transition-state theory on rev-vdW-DF2//r²SCAN+rVV10 gives the reaction Mo(NMe2)4 → C8H23MoN4* + H* (by C-H scission; Mo(NMe2)4 = tetrakis(dimethylamido)molybdenum) at a full inhibitor layer of acetylacetone (enol) (bound by Hacac → C5H7O2* + ½ H2; 3.3 per nm²) on bare Mo(110) (1.54 nm² cell, gas at 10 Pa) (remark: not checked against measurements; an unconfirmed saddle; with estimated vibrations) an Arrhenius Ea of the reaction from the adsorbed state at 250 °C of 2.13 eV, a common logarithm of the forward reaction rate coefficient (per second, from the adsorbed state) at 250 °C of -11.1 and a log10 of the reactive uptake coefficient at 250 °C of -24.8.
HSE06 ΔSCF on r²SCAN+rVV10 geometries predicts that an N atom (bonded to 2 C and Sn; one of 2 alike) of intact adsorbed Sn(NMe2)4 on amorphous HfO2 with 6.7 OH per nm² (coverage 0.84 per nm²) (remark: its lab check passed, but had no case like this; one small patch, and a learned potential made the glass; at best metastable, as a reacted form is lower; a bond of the surface opens) has a N 1s binding energy (referenced to the vacuum level of the adsorbate-free surface, calibrated to one measured line) of 402.61 eV.
hybrid DFT (HSE06) gives O-site F in amorphous In-Ga mixed oxide ([In]:[Ga] = 1:2) (averaged across sites, EF at the CBM, relative to half the F2 and half the O2 energies) (remark: a learned potential made the glass; not checked against measurements; some sites trap no further electrons) an energy required to form the defect in charge state +1 of -0.48 eV.
transition-state theory on rev-vdW-DF2 on r²SCAN+rVV10 geometries gives one CO molecule in carbon-bridged OSG (SiCOH) with bridging CH2:O = 1:3 (model Si32C16O48H32) (remark: not checked against measurements; the glass is a bond-switching model; uncertain by an order of magnitude or more; a real film may be far more permeable; in some cells the top is approximate, as no saddle converged) a log10 permeability in mol/(m s Pa) at 25 °C (dilute-gas limit, median of 5 cells) of -26.6, a log10 permeability in mol/(m s Pa) at 200 °C (dilute-gas limit, median of 5 cells) of -22.3 and a log10 permeability in mol/(m s Pa) at 400 °C (dilute-gas limit, median of 5 cells) of -20.0.
hybrid DFT (HSE06) predicts that Li on Ga's site in wurtzite GaN in P63mc (charge 0, spin 1, about Cs symmetry, nucleus: Ga with 4 N at 1.91 to 1.96 Å, 3.84 Å from the atom with the most spin, mean of 2 alike) has a ⁶⁹Ga quadrupolar coupling constant CQ of -13.0 MHz, a η_EFG of 0.03, a site spin magnetisation (Voronoi-cell integration) of 0.000 electrons, a s-projected spin magnetization within the atom's PAW sphere of -0.001 electrons, an atomic p spin population ρp (PAW sphere) of 0.001 electrons and a d-projected spin magnetization within the atom's PAW sphere of 0.001 electrons.
LAK on r²SCAN geometries gives an In atom (bonded to 5 O; to 4 O without the defect; 2.88 Å from the defect) at interstitial H (charge -1; as a hydroxyl; nearest metals Ga at 2.6 Å, In at 2.7 Å, In at 2.7 Å, In at 2.9 Å and Zn at 3.0 Å) in underdense amorphous InGaZnO4 of density 5.24 g/cm³ (remark: such values missed their lab check, which had only other elements; a learned potential made the glass; metals trap two of the electrons, and in HSE06 such forms are almost never as stable as charge +1; includes a lasting rearrangement of the glass; the sign means little, as η is near 1) a ¹¹⁵In NQCC (C_Q) of 243 MHz.
ωB97X-D3(BJ) predicts that gaseous ZnEt(NCO)⁺ (doublet, cation of: ethyl(isocyanato)zinc) has a zero-point vibrational energy of 2.045 eV.
RPBE on r²SCAN geometries predicts that Ag diffusion by exchange with a vacancy in TiSi2 in Fddd, #70 (substitutional on the Ti site, paired with a Ti vacancy, a < b < c setting, chemical potentials limited by the elemental phases or spontaneous vacancy formation, competing compounds neglected) (remark: the same calculation in r2SCAN missed its lab check; an upper bound; diffusion in real samples may be far faster) has an activation energy of diffusion with equilibrium vacancies, Ti-rich of 7.31 eV and an activation energy of diffusion with equilibrium vacancies, Si-rich of 5.77 eV.
DFT (LDA) predicts that Hf-substituted perovskite SrTiO3 (1 Hf on Ti sites per 4 formula units) ((111) film at 0% biaxial strain, space group P1, pseudocubic axes a ≤ b ≤ c, single domain at 0 K and fixed strain) (remark: the same calculation in r2SCAN+rVV10 missed its lab check; for one orientation of the dopants; the cell is polar, so this may be a frozen ferroelectric's response; r2SCAN+rVV10 missed a lab check of how strain shifts anatase's soft mode; omits the quantum motion that keeps real SrTiO3 non-polar) has an induced out-of-plane polarisation at a field of 1 MV/cm, in the softer sense of 15.46 μC/cm2 and a capacitive energy density at 1 MV/cm (E ⊥ film plane, softer bias direction) of 5.19 J/cm³.
PBE0-D3(BJ)//ωB97X-D3(BJ) predicts that gaseous TaCl(OH)⁺ (triplet, cation of: chloro(hydroxo)tantalum) (remark: the singlet is spin-contaminated, so the true gap is probably about twice this) has a ΔE(triplet → singlet) excluding zero-point energy of 0.18 eV.
RPBE ΔSCF on r²SCAN+rVV10 geometries predicts that a surface O atom (bonded to 3 Ir, and to Hf of the adsorbate; 0.1 Å above the adsorbate-free surface's top heavy atom) beside intact adsorbed Hf(NMe2)4 on Ir(111)-(2×2) with 0.25 ML of O in fcc sites (θ = 0.98 nm⁻²) (remark: its lab check passed, but had no case like this) has an EB(O 1s) (EF = 0, calibrated to one experimental line) of 530.50 eV.
r²SCAN on r²SCAN+rVV10 geometries predicts that a surface O atom (bonded to Si, and to Hf of the adsorbate; 0.2 Å below the adsorbate-free surface's top heavy atom) beside the adsorbed product of the step O-H* + HfCl4 → O-HfCl3* + HCl on dried a-SiO2 slab with a free OH coverage of 1.4 nm⁻² and strained Si exposed at the surface (θ = 0.69 nm⁻²) (remark: one small patch, and a learned potential made the glass; the surface is metastable, as it has a lower form; the product may have lower forms) has an O Bader charge (ground state) of -1.41 e and a q_Bader(O) with the core hole (hole charge included) of -0.81 e.
r²SCAN+rVV10//rev-vdW-DF2 gives an adlayer of atomic C on Mo/Si-terminated tetragonal MoSi2(110) (1.25 nm² cell) (remark: not checked against measurements) an E_f per adsorbate at 0.8 nm⁻² (average, referenced to CH4(g) and H2(g)) of 1.46 eV, an E_f per adsorbate at 2.4 nm⁻² (average, referenced to CH4(g) and H2(g)) of 1.57 eV and an E_f per adsorbate at 4.0 nm⁻² (average, referenced to CH4(g) and H2(g)) of 1.89 eV.
transition-state theory with Eckart tunneling on PBE0-D3(BJ)//ωB97X-D3(BJ) predicts that the gas-phase silylation reaction TaF5 + SiH2Cl2 → Ta(SiHCl2)F4 + HF (remark: not checked against measurements) has a log₁₀ of the rate coefficient in cm³ molecule⁻¹ s⁻¹ at 100 °C in the high-pressure limit of -37.3, a log₁₀ of the rate coefficient in cm³ molecule⁻¹ s⁻¹ at 200 °C in the high-pressure limit of -32.5, a log₁₀ of the rate coefficient in cm³ molecule⁻¹ s⁻¹ at 300 °C in the high-pressure limit of -29.3 and a log₁₀ of the rate coefficient in cm³ molecule⁻¹ s⁻¹ at 400 °C in the high-pressure limit of -27.0.
CCSD(T)//ωB97X-D3(BJ) predicts that gaseous CrO2F (name: fluorodioxochromium) (remark: not checked against measurements) has a vertical detachment energy of the anion of 3.75 eV.
RPBE on rescaled r²SCAN geometries gives a free-standing 1.11 nm thick (0001) film of MoP in P-6m2, #187 (7-atomic-layer slab, Mo termination on both surfaces, ordered F overlayer adsorbed on the upper one at a coverage of 5.5 atoms/nm², 300 K, current ∥ [1-100]) (remark: not checked against measurements; functionals differ widely on its moments) a ballistic-limit G/W of 8.91 G₀/nm, a Sharvin conductance per unit area of 0.616 ×10¹⁵ S/m², an area-normalized ballistic conductance relative to bulk of 1.03, a ratio of electrical conductivity to that of the bulk for a common constant relaxation time of 0.468 and a ballistic conductance normalized to the clean-film value in the same crystallographic direction of 0.944.